Calculated properties

Formula	System	Theory	Remark	Result
F-covered GaAs(110) at a coverage of 22.2 F atoms/nm², starting from the clean surface	reaction F(g) → F(surface), lateral cell area of 1.35 nm²	rev-vdW-DF2//r2SCAN+rVV10	r2SCAN+rVV10 missed its lab check on metals; a rebuilt layer, which a real surface needn't reach	cumulative average reaction energy up to this coverage, starting from zero -4.38 eV
pristine Cu2O(111) after adsorption of 2.4 HBr/nm²	reaction HBr(g) → HBr(surface, split or whole), lateral cell area of 1.24 nm²	rev-vdW-DF2//r2SCAN+rVV10	not checked against measurements; a rebuilt layer, which a real surface needn't reach	cumulative average reaction energy up to this coverage, starting from zero -2.10 eV; mean ΔE_rxn from 0.8 nm⁻² up to this coverage -1.96 eV
α-Al2O3(1-102) (initially bare) after replacement of 4.1 O/nm² with 2 Br per O	reaction O(surface) + Br2(g) → 2 Br(surface) + 1/2 O2(g), lateral cell area of 1.22 nm²	r2SCAN+rVV10	not checked against measurements; a rebuilt layer, which a real surface needn't reach	cumulative average reaction energy up to this coverage, starting from zero 0.43 eV
Br-covered W(110) at a coverage of 10.6 Br atoms/nm², starting from the clean surface	reaction HBr(g) → Br(surface) + 1/2 H2(g), lateral cell area of 0.85 nm²	rev-vdW-DF2//r2SCAN+rVV10	r2SCAN+rVV10 missed its lab check	cumulative average reaction energy up to this coverage, starting from zero -1.50 eV
N-covered Al(100) at a coverage of 18.9 N atoms/nm², starting from the clean surface	reaction N(g) → N(surface), lateral cell area of 1.27 nm²	RPBE//r2SCAN+rVV10	r2SCAN+rVV10 missed its lab check; a rebuilt layer, which a real surface needn't reach	cumulative average reaction energy up to this coverage, starting from zero -6.76 eV
F-covered ZrN(100) at a coverage of 2.4 F atoms/nm², starting from the clean surface	reaction F(g) → F(surface), lateral cell area of 0.84 nm²	r2SCAN+rVV10	not checked against measurements	cumulative average reaction energy up to this coverage, starting from zero -6.10 eV
rutile-type GeO2(110) slab with 3.7 HBr per nm² adsorbed on its originally bare surface	reaction HBr(g) → HBr(surface, split or whole), lateral cell area of 1.07 nm²	HSE06//r2SCAN+rVV10	not checked against measurements; sensitive to the slab's thickness	cumulative average reaction energy up to this coverage, starting from zero -1.28 eV; mean ΔE_rxn from 2.8 nm⁻² up to this coverage -0.59 eV
diamond (100) surface, initially bare with (2×1) symmetric dimers, with 4.0 × 10¹⁴ Cl atoms/cm² adsorbed	reaction HCl(g) → Cl(surface) + 1/2 H2(g), lateral cell area of 1.01 nm²	rev-vdW-DF2//r2SCAN+rVV10	r2SCAN+rVV10 missed its lab check on metals; r2SCAN+rVV10's magnetism here may be an artefact	cumulative average reaction energy up to this coverage, starting from zero -1.27 eV
initially bare Ag(111), after adsorbing 4.6 O per nm²	reaction H2O(g) → O(surface) + H2(g), 0.86 nm² cell	rev-vdW-DF2//r2SCAN+rVV10	r2SCAN+rVV10 missed its lab check; a rebuilt layer, which a real surface needn't reach	cumulative average reaction energy up to this coverage, starting from zero 1.93 eV
AlN(10-10) with one F on each top Al and one H on each top N, after 4.3 N per nm² are each replaced by 3 F	reaction N(surface) + 3 HF(g) → 3 F(surface) + NH3(g), lateral cell area of 0.93 nm²	HSE06//r2SCAN+rVV10	not checked against measurements; a rebuilt layer, which a real surface needn't reach	cumulative average reaction energy up to this coverage, starting from zero -2.83 eV
I-covered InP(110) at a coverage of 1.4 I atoms/nm², starting from the clean surface	reaction HI(g) → I(surface) + 1/2 H2(g), lateral cell area of 1.47 nm²	RPBE//r2SCAN+rVV10	r2SCAN+rVV10 missed its lab check on metals	cumulative average reaction energy up to this coverage, starting from zero -0.67 eV
I-covered Nb(110) at a coverage of 6.5 I atoms/nm², starting from the clean surface	reaction I(g) → I(surface), lateral cell area of 0.92 nm²	rev-vdW-DF2//r2SCAN+rVV10	r2SCAN+rVV10 missed its lab check	cumulative average reaction energy up to this coverage, starting from zero -3.77 eV
initially bare GaN(10-10), after replacing 2 N by 3 O at 3.0 places per nm²	reaction 2 N(surface) + 3/2 O2(g) → 3 O(surface) + N2(g), lateral cell area of 0.99 nm²	RPBE//r2SCAN+rVV10	not checked against measurements	cumulative average reaction energy up to this coverage, starting from zero -8.13 eV
I-covered Rh(100) at a coverage of 3.5 I atoms/nm², starting from the clean surface	reaction 1/2 I2(g) → I(surface), lateral cell area of 1.15 nm²	rev-vdW-DF2//r2SCAN+rVV10	r2SCAN+rVV10 missed its lab check; r2SCAN+rVV10's magnetism here may be an artefact	cumulative average reaction energy up to this coverage, starting from zero -2.65 eV; mean ΔE_rxn from 0.9 nm⁻² up to this coverage -2.63 eV
initially bare Ge(100), with buckled dimers (p(2×2)), after adsorbing 9.4 S per nm²	reaction 1/2 S2(g) → S(surface), 1.28 nm² cell	r2SCAN+rVV10	this method missed its lab check on metals; a rebuilt layer, which a real surface needn't reach	cumulative average reaction energy up to this coverage, starting from zero -1.70 eV; mean ΔE_rxn from 6.2 nm⁻² up to this coverage -1.38 eV
initially bare Ta(110), after adsorbing 4.3 Cl per nm²	reaction HCl(g) → Cl(surface) + 1/2 H2(g), 0.92 nm² cell	RPBE//r2SCAN+rVV10	r2SCAN+rVV10 missed its lab check	cumulative average reaction energy up to this coverage, starting from zero -1.97 eV